Simulation summary

- adsorbed MoO$_{2}$Cl$_{2}$ on the NH-terminated TiN(111) surface, with NH groups occupying all of the next N positions, molecularly adsorbed at 1.08 per nm²: rev-vdW-DF2 (remark: not checked against measurements; an idealized termination) binding energy to the surface (negative if bound) -0.93 eV